Task: estimate the r2SCAN+rVV10//rev-vdW-DF2 result for the reaction CH3C(CH2)CHC(CH2)(CH3)O* → dmpd* + O* on Ru(10-15) (dmpd: 2,4-dimethylpentadienyl) (remark: not checked against measurements).
Answer: reaction energy (each species adsorbed separately) -1.97 eV

Q: What does HSE06 ΔSCF on r2SCAN+rVV10 geometries give for a Cl atom (in ClMoO2; bonded to Mo, and to Y of the surface) of reacted MoO2Cl2 (split into ClMoO2 (on O and Y) and Cl (on Y)) on bare (111) surface of cubic bixbyite Y2O3 (coverage 0.52 × 10¹⁴ cm⁻²) (remark: not checked against measurements; other products may be lower)?
A: The core-level Cl 2p3/2 binding-energy shift (relative to Cl bonded to Mo in gaseous MoO2Cl2) is -3.18 eV.

Task: estimate the HSE06 on r2SCAN+rVV10 geometries result for polar orthorhombic (Pca21) Hf0.5Zr0.5O2 with Y on 6.25% of the cation sites, Sc on 6.25% of the cation sites and compensating vacancies on 3.12% of the O sites (stress-free, one quasi-random Hf14Zr14Y2Sc2O62 cell, uniform polarization reversal with oxygen crossing the cation planes, through Pbcm) (remark: not checked against measurements; the polar phase is strongly distorted).
Answer: switching barrier 190.9 meV per formula unit

Task: estimate the HSE06 on r2SCAN+rVV10 geometries result for a 3-layer stack of WS2 in AbA BcB CaC stacking (sites lettered from the bottom, anions in capitals, in an applied vertical field D/ε0, positive upward, atoms held fixed) (remark: not checked against measurements).
Answer: calculated band gap at -2 V/nm 1.565 eV, calculated band gap at 0 V/nm 1.749 eV and calculated band gap at 2 V/nm 1.428 eV

Task: estimate the PBEsol on HSE06 geometries result for interstitial Co in wurtzite GaN (P63mc) (charge +2, spin 3/2, about C3v symmetry, nucleus: N with 4 Ga at 2.00 to 2.09 Å and 1 Co at 2.04 Å, 2.04 Å from the atom with the most spin, mean of 3 alike).
Answer: isotropic ¹⁴N hyperfine coupling a 6.59 MHz, axial ¹⁴N hyperfine coupling b (A∥ = a + 2b) 1.03 MHz and net spin on the atom (in its Voronoi cell) 0.117 electrons

Task: estimate the ωB97M-V//ωB97X-D3(BJ) result for the gas-phase dissociation ZrCpCl3 → ZrCl3 + Cp (remark: not checked against measurements).
Answer: bond dissociation energy at 0 K 4.23 eV

Q: What does PBE0-D3(BJ)//ωB97X-D3(BJ) give for the gas-phase dissociative electron attachment e⁻ + Ir(allyl) → Ir⁻ + allyl (remark: not checked against measurements; includes a large, rough spin-orbit shift)?
A: The thermochemical threshold energy at 0 K is 1.59 eV.

Task: estimate the r2SCAN+rVV10 result for free-standing 2H-WSe2 monolayer with Au at the W site (remark: such values missed their lab check).
Answer: transition level above valence band (+1/0) 0.28 eV, transition level below conduction band (+1/0) 1.42 eV, transition level relative to the vacuum level (+1/0) -5.07 eV, transition level above valence band (0/-1) 1.16 eV, transition level below conduction band (0/-1) 0.54 eV and transition level relative to the vacuum level (0/-1) -4.18 eV

Q: What does r2SCAN+rVV10 give for an uncharged 180° domain wall in an NbOI2-type monolayer of NbOI2 (at +4% strain along the metal-oxygen chain axis with the other axis held, started between two pairs of chains, two walls per 2 cells) (remark: not checked against measurements; the wall may be at a saddle, and functionals differ widely)?
A: The wall energy (negative if stripes are preferred) is 0.85 meV/Å and the peak polar displacement between the walls as a share of the uniform layer's is 1.

Task: estimate the ωB97M-V//ωB97X-D3(BJ) result for gaseous MoCl5(NHMe) (name: pentachloro(methylamido)molybdenum) (remark: not checked against measurements; the ion is at best metastable).
Answer: adiabatic ionization energy 8.97 eV

Task: estimate the transition-state theory on ωB97M-V//r2SCAN+rVV10 result for the reaction O-H* + Ru(EtCp)2 → O-Ru(EtCp)* + EtCpH (Ru(EtCp)2 = bis(ethylcyclopentadienyl)ruthenium) at a full inhibitor layer of benzoic acid (bound by PhCOOH + OH* → C7H5O2* + H2O; 0.7 per nm²) on methylated amorphous SiO2 as a model for SiOCH, with 2.8 Si–CH3 nm⁻² and 1.4 OH nm⁻² (10 Pa gas pressure, 1.45 nm² cell) (remark: not checked against measurements; an unconfirmed saddle; one patch of a glass that a learned potential made; the slab may have a lower form; with estimated vibrations).
Answer: Arrhenius activation energy of the reaction from the adsorbed state (250 °C) 2.70 eV, log10 of the rate constant of the reaction from the adsorbed state in s⁻¹ (250 °C) -12.8, log10 of the reverse rate constant in s⁻¹ (250 °C) 7.3 and log10 of the reaction probability per collision (250 °C) -23.4

Q: What does HISS give for a single F-for-O substitution in an amorphous oxide with cation composition In:Ga:Zn = 5:1:6 (O site originally coordinated by two Zn at 1.90 and 1.93 Å and one In at 2.09 Å) (remark: a learned potential made the glass; not checked against measurements; one site in one model; includes a lasting rearrangement of the glass)?
A: The reaction energy of filling the O vacancy (negative if favourable) (from ½F2, charge 0 when empty and +1 when filled, Fermi level at the conduction band minimum) is -4.72 eV and the reaction energy of filling the O vacancy (negative if favourable) (from ½F2, charge +2 when empty and +1 when filled, Fermi level at the conduction band minimum) is -5.00 eV.

Q: What does r2SCAN-D4//ωB97X-D3(BJ) give for gaseous c-C2H4O (name: ethylene oxide) (remark: not checked against measurements; the ion is at best metastable)?
A: The adiabatic electron affinity (the anion is rearranged) is -0.47 eV and the anion vertical detachment energy (the anion is rearranged) is 1.61 eV.

Q: What does HSE06 on r2SCAN geometries give for a Zn atom (bonded to 4 O; 3.52 Å from the defect) at interstitial H (charge -1; as H on metal; nearest metals In at 1.8 Å, In at 2.9 Å, Zn at 3.3 Å, In at 3.4 Å and Zn at 3.5 Å) in amorphous InGaZnO4 of low density (5.24 g/cm³) (remark: such values missed their lab check; a learned potential made the glass; usually not the lowest form at this charge)?
A: The quadrupole coupling C_Q of ⁶⁷Zn is 23.1 MHz.

Task: estimate the PBEsol on r2SCAN+rVV10 geometries result for a free-standing HfO2 slab (parent phase: monoclinic P21/c, orientation: (001), cation layers: 6) (2×1 cell, bare, doped with 1 Si for Hf per 53 Å² cell, dopants in the second cation layer) (remark: the same calculation in r2SCAN+rVV10 missed its lab check).
Answer: segregation energy from the film's middle (negative if favorable) -0.423 eV per Si

Task: estimate the PBEsol on r2SCAN geometries result for diffusion of interstitial Ru in W (Pm-3n, #223) (remark: not checked against measurements; activation energies built on it missed their lab check).
Answer: migration barrier (in all three dimensions) 0.58 eV

Q: What does rev-vdW-DF2 give for Hf(OiPr)4 adsorbed on TiN(111), with a full layer of NH in the places of the next N (intact molecule, surface coverage 0.68 nm^-2) (remark: not checked against measurements; an idealized termination; counts from the monomer, though the vapour can be largely dimers)?
A: The adsorption energy (negative if bound) is -1.15 eV.

Q: What does scalar-relativistic r2SCAN give for the lithium–manganese neutral-atom pair in isolation (most stable electronic state found, plus sign indicates excess positive charge on the Mn side)?
A: The dipole moment (2.2 Å apart) is -1.93 D and the dipole moment (2.4 Å apart) is -2.06 D.

Q: What does DD-RSH-CAM give for interstitial Zn in γ-InSe (R3m) (remark: a lower state may be missing; a charge may not be stable; this method missed its lab check on levels)?
A: The zero phonon line (hole capture at charge +1) is 1.04 eV, the relaxation energy (hole capture at charge +1) is 0.43 eV, the emission peak if radiative (hole capture at charge +1) is 0.61 eV and the emission width at 300 K (hole capture at charge +1) is 0.35 eV.

Q: What does LAK on r2SCAN geometries give for an O atom (neighbours Ga at 1.85 Å (which has 4 O), Ga at 1.98 Å (5 O), Ga at 2.02 Å (4 O); 2.79 Å from the defect) at an O vacancy holding one H (charge 0; as H on metal; the missing O was bonded to 3 Ga; nearest metals Ga at 1.8 Å, Ga at 2.0 Å, Ga at 2.1 Å, Ga at 3.2 Å and Ga at 3.4 Å) in Ga2O3 in the amorphous state (remark: not checked against measurements; a learned potential made the glass; this form is never the stable one in HSE06)?
A: The isotropic ¹⁷O hyperfine coupling is -104 MHz, the principal ¹⁷O hyperfine value (smallest in size) is -77.0 MHz, the principal ¹⁷O hyperfine value (middle in size) is -78.0 MHz and the principal ¹⁷O hyperfine value (largest in size) is -157 MHz.

Q: What does r2SCAN+rVV10 give for single Rh atom on freestanding 1H-MoTe2 monolayer with one Te vacancy in the top Te layer (at the transition state for crossing the sheet)?
A: The height above the sheet's mid-plane is -2.34 Å, the Bader charge of Rh is -0.40 e, the Hirshfeld moment of Rh is 0.17 μB, the net spin moment is 1 μB, the shortest Rh-Te distance is 2.45 Å and the shortest Rh-Mo distance is 2.49 Å.

Task: estimate the optB88-vdW//rev-vdW-DF2 result for the reaction 3 Rh(C2H4)2Cp(g) + 4 SiH4(g) → Rh3Si4(s) + 3 CpH(g) + 6 C2H4(g) + 13/2 H2(g) (remark: this method missed its lab check, putting depositions too far uphill).
Answer: electronic reaction energy -4.29 eV, reaction free energy with each gas at 1 bar (200 °C) -10.01 eV, reaction free energy with each gas at 1 bar (300 °C) -11.13 eV and reaction free energy with each gas at 1 bar (400 °C) -12.25 eV

Task: estimate the r²SCAN result for an O atom (bonded to 4 In; 3.35 Å from the defect) (the lower in shift of 2 such) at an O vacancy holding one H (charge -1; as H on metal; the missing O was bonded to 3 In; nearest metals In at 1.9 Å, In at 2.0 Å, In at 2.4 Å, In at 2.7 Å and Zn at 4.0 Å) in non-crystalline In-Zn oxide of metal composition In:Zn = 5:1 (remark: not checked against measurements; a learned potential made the glass; the structure isn't a minimum in HSE06; it may ionize in a larger cell; metals trap two of the electrons, and in HSE06 such forms are almost never as stable as charge +1; without the cell's charged background, about 0.2 eV higher per unit of positive charge; with the core hole its sign may differ).
Answer: initial-state O 1s binding-energy shift (relative to its element's mean in the defect-free film) 0.22 eV and initial-state O 1s binding-energy shift (relative to the same atom without the defect) 0.10 eV

Q: What does PBE0-D3(BJ)//ωB97X-D3(BJ) give for the gas-phase dissociative electron attachment e⁻ + VEtCl3 → VEtCl2⁻ (rearranged) + Cl (remark: not checked against measurements)?
A: The thermochemical threshold energy at 0 K is 1.35 eV.